Calculated properties

Calculations on one adsorbed nickel atom at a step with a triangular microfacet (B type) on the (111) surface of silver with transition-state theory on r2SCAN+rVV10 (remark: this method missed its lab check on barriers; the prefactor is assumed, and may be tenfold off; only a scale, as the barrier is under 3 kT) yield a rate per path of descending the step by exchange (100 °C) of 1.6e+11 s⁻¹, a rate per path of descending the step by exchange (250 °C) of 3.4e+11 s⁻¹ and a rate per path of descending the step by exchange (400 °C) of 5.1e+11 s⁻¹.

With r2SCAN+rVV10, we obtain for the reaction HBr(g) → Br(surface) + 1/2 H2(g) on initially adsorbate-free CoSi2(111) with an outermost Si-Co-Si trilayer, bearing 8.2 adsorbed Br atoms per nm² (surface unit cell of 1.10 nm²) (remark: not checked against measurements) a mean reaction energy (from zero up to this coverage) of -1.44 eV.

Calculations on a Cl atom (in Cl2Ti; bonded to Ti, and to 2 Ta of the surface; one of 2 alike) of the adsorbed product of the step TiCl3* → TiCl2* + Cl* (earlier: TiCl4 dissociates at its bond to Cl) on uncovered (110) face of tantalum (adsorbate coverage of 0.81 per nm²) with RPBE ΔSCF on r2SCAN+rVV10 geometries (remark: its lab check passed, but had no case like this; may be in another magnetic state; the product may have lower forms) yield a core-level Cl 2p3/2 binding energy (from the Fermi level, calibrated to one measured line) of 199.69 eV.

Calculations on an O atom (bonded to 2 Ga; 4.00 Å from the defect) at an O vacancy (charge 0; the missing O was bonded to 4 Ga; nearest metals Ga at 1.9 Å, Ga at 1.9 Å, Ga at 2.4 Å, Ga at 2.8 Å and Ga at 3.1 Å) in amorphous indium-gallium oxide (1:5 In:Ga) with r2SCAN meta-GGA (remark: such values missed their lab check; a learned potential made the glass; includes a lasting rearrangement of the glass; the sign means little, as η is near 1) yield a quadrupole coupling C_Q of ¹⁷O of 3.64 MHz and a field-gradient asymmetry η of 1.

Calculations on an O atom (bonded to 1 Ga and 2 Zn; 1.68 Å from the defect) at an O vacancy (charge +2; the missing O was bonded to 2 Ga and 1 Zn; nearest metals Zn at 1.5 Å, Ga at 2.1 Å, Ga at 2.9 Å, Zn at 3.1 Å and Ga at 3.3 Å) in amorphous gallium-zinc oxide (1:1 Ga:Zn) with r2SCAN meta-GGA (remark: such values missed their lab check; a learned potential made the glass; includes a lasting rearrangement of the glass) yield a quadrupole coupling C_Q of ¹⁷O of 4.63 MHz and a field-gradient asymmetry η of 0.60.

Calculations on substitutional N on the O site adjacent to substitutional Zn on the Sn site in cassiterite (SnO2) (charge +3, C1 symmetry, local vibrational mode: the 2nd highest of 3, an asymmetric O-N-O stretch) with r2SCAN meta-GGA (remark: its lab check passed, but had no case like this) yield a harmonic wavenumber of 1154 cm-1, a harmonic wavenumber (¹⁵N in place of ¹⁴N at the defect's N) of 1129 cm-1 and a harmonic wavenumber (¹⁸O in place of ¹⁶O at an O 1.27 Å from the defect's N) of 1139 cm-1.

Calculations on the reaction Ru(CH2CHCH2)2(cod)* → Ru(cyclo[CCH2CH2CHCHCH2CH2CH])(CH2CHCH2)2* + H* on Ru(0001) precovered with 7.5 O per nm² (1.59 nm² cell, cod: 1,5-cyclooctadiene) with rev-vdW-DF2 (remark: this method missed its lab check on clean surfaces' barriers; the barrier may be too high, as the path starts above the reactants' lowest state; any barrier to entering the layer is left out) yield an energy of the transition state relative to the gas-phase reactant of -0.11 eV.

With RPBE, we obtain for Sc diffusion along the Σ5 (310)[001] symmetric tilt grain boundary in fcc Rh (remark: the same calculation in r2SCAN missed its lab check) a segregation energy from its most stable site in bulk Rh (negative if bound) of -0.76 eV.

Calculations on a free-standing [110] NW (diameter 0.77 nm) of AuAl2 (space group No. 225) (11 atoms per unit cell, composition Al7Au4) with r2SCAN meta-GGA yield a share of the bulk's bonds lost in the ideal cut (bonds of up to 3.12 Å) of 33 % and a share of undercoordinated atoms in the ideal cut of 91 %.

Calculations on the band of the bend of SiH bonded to two Ge and Si (4 modes per cell) at the reacting site before the step Si-H* + Hf(NMe2)4 → Si-Hf(NMe2)3* + HNMe2 on H/Si0.5Ge0.5(100)-(2×1) with two H per dimer (one on each atom) (1.2 nm² supercell) with r2SCAN+rVV10 (remark: not checked against measurements; one random arrangement of the alloy) yield an infrared intensity (per cell, field normal to the surface) of 0.6 km/mol.

With PBEsol on HSE06 geometries, we obtain for substitutional Ru on the Al site in w-AlN (charge +2, spin 1/2, about Cs symmetry, nucleus: Al with 4 N at 1.85 to 2.01 Å, 3.03 Å from the atom with the most spin) (remark: the isotropic part lacks core polarization) an isotropic ²⁷Al hyperfine coupling a of 21.7 MHz and an axial ²⁷Al hyperfine coupling b (A∥ = a + 2b) of 3.43 MHz.

Calculations on HBr adsorbed on GaN(10-10), with one OH on each top Ga and one H on each top N (coverage 1.01 per nm², intact) with r2SCAN+rVV10 (remark: at best metastable, as a reacted form is lower in r2SCAN+rVV10) yield a shortest hydrogen bond (O-H···Br, from the surface's H to the acceptor) of 2.68 Å and a largest change in Br-H bond length on adsorption of 0.008 Å.

Calculations on a shorted FeCAP made of (001)-oriented Pca21 Hf0.5Zr0.5O2 and Mo(110) electrodes (t = 8 cation planes, ordered alloy, bcc Mo lattice-matched to the film by strain, abrupt single-domain model, P counted from cubic fluorite and pointing bottom to top, interstitial O between planes 5 and 6 (cation planes, from the bottom), one per 79 Å² of interface, uncharged cell) with r2SCAN+rVV10 (remark: not checked against measurements; the added atom left the layer that it was put in; the defect may be spread over several sites; includes a change in the film far from the defect) yield a formation energy of the added O (relative to O2 at 0 K, uncorrected) of -4.00 eV.

With r2SCAN meta-GGA, we obtain for P diffusion along the Σ5 (001) twist grain boundary in fcc Ir (remark: this method missed its lab check) an activation energy including any defect formation (along [310]) of 2.04 eV, an activation energy including any defect formation (along [-130]) of 2.02 eV, an activation energy in the easiest direction minus the bulk's of -0.11 eV and an activation energy in the easiest direction minus the bulk's, plus the segregation energy of -1.73 eV.

Calculations on Y on Zn's site in zinc-blende ZnS (space group F-43m) (with the pure elements as reservoirs) with r2SCAN with HSE06 band edges (remark: not checked against measurements) yield a formation energy with Fermi level in mid gap of -1.85 eV and a most stable charge with Fermi level in mid gap of 1 e.

Calculations on an O atom (bonded to 1 In and 3 Zn at 1.94 to 2.10 Å) in amorphous indium-zinc oxide (5:1 In:Zn) (quenched structure 6, no defects) with LAK on r2SCAN geometries (remark: such values missed their lab check; a learned potential made the glass) yield a quadrupole coupling C_Q of ¹⁷O of 1.40 MHz.

With HSE06 hybrid DFT, we obtain for Mg on Al's site next to Y on Al's site in α-Al2O3 (space group R-3c) (charge +2, spin 3/2, about C1 symmetry, nucleus: O with 3 Al at 1.89 to 2.14 Å, with the most spin) an isotropic ¹⁷O hyperfine coupling a of -17.4 MHz, an axial ¹⁷O hyperfine coupling b (A∥ = a + 2b) of -37.5 MHz, a quadrupole coupling eQVzz/h of ¹⁷O of -11.9 MHz, a field-gradient asymmetry η of 0.29, a net spin on the atom (in its Voronoi cell) of 0.725 electrons and a net s spin on the atom (in its PAW sphere) of 0.012 electrons.

With r2SCAN+rVV10, we obtain for 2-atom Fe cluster on the Cu(100) surface (lowest-lying isomer found, unreacted with the support) (remark: this method missed its lab check) a binding energy per atom against isolated adatoms (positive if bound) of 0.31 eV, an energy to detach one atom as an isolated adatom of 0.62 eV, an energy per atom relative to the bulk metal of 1.40 eV and a binding energy per atom against free atoms (positive if bound) of 3.48 eV.

Calculations on zinc atoms randomly occupying silicon lattice sites in NiSi (space group No. 62) (3.1 defects per 100 lattice sites, i.e. 6% of the Si sublattice) with LDA on PBEsol geometries yield a density of states at the Fermi level of 0.25 states/(eV atom).

Calculations on substitutional Tc on the Ti site in rutile (TiO2) (μ_tot(q = +1) = 2 μB, μ_tot(q = 0) = 3 μB) with DD-r2SCAN (remark: depends on the cell's size; the host also self-traps holes; from an extrapolated curve; such barriers missed their lab check, and real ones can be far lower) yield a classical capture barrier from the configuration-coordinate curves (hole capture at charge 0) of 0.15 eV.

Calculations on substitutional Nb on the Hf site adjacent to substitutional Sc on the Hf site in monoclinic HfO2 (most favourable atomic arrangement for each defect charge) with HSE06 hybrid DFT (remark: the supercell may bias an open shell's anisotropy; not checked against measurements) yield a change in formation energy at a hydrostatic volume change of -1.5% (charge -1, Fermi level at the valence band top) of -7 meV, a change in formation energy at a hydrostatic volume change of +1.5% (charge -1, Fermi level at the valence band top) of 26 meV, a change in formation energy at -2% biaxial strain in the (001) plane (charge -1, Fermi level at the valence band top) of 6 meV, a change in formation energy at +2% biaxial strain in the (001) plane (charge -1, Fermi level at the valence band top) of 7 meV, a change in formation energy at -1% strain under uniaxial stress along [100] (charge -1, Fermi level at the valence band top) of 31 meV and a change in formation energy at +1% strain under uniaxial stress along [100] (charge -1, Fermi level at the valence band top) of -29 meV.

Calculations on substitutional Hf on the Sr site in Aurivillius-phase SrBi2Ta2O9 (space group No. 36) with DD-RSH-CAM yield a distance from the Hf atom to its nearest neighbour, O (charge +2) of 2.12 Å and a displacement of the Hf atom from the lattice site (charge +2) of 0.32 Å.

Calculations on a Cl atom (bonded to Hf, and to 3 Co of the surface; one of 2 alike) of intact adsorbed HfCp2Cl2 on uncovered (0001) face of cobalt (adsorbate coverage of 1.19 per nm²) with r2SCAN+rVV10 yield a bond length Cl-Hf of 2.65 Å, a shortest bond length Cl-Co (to the surface) of 2.40 Å, a longest bond length Cl-Co (to the surface) of 2.56 Å and a height above the adsorbate-free surface's top heavy atom of 2.1 Å.

With optB88-vdW on rev-vdW-DF2 geometries, we obtain for an ordered monolayer of the carboxylic acid C5H10O2 (R-COOH → RCOO* + H*, R = butyl, H* on a surface anion) on bare rutile GeO2(110) (4.2 molecules per nm², 3 per cell) (remark: this kind of calculation missed its lab check; sensitive to the slab's thickness; such changes were mostly too negative; protons moved, so the layer isn't quite the equation's product) a change in work function on coating (the step in the vacuum level, with no band bending) of -2.53 eV.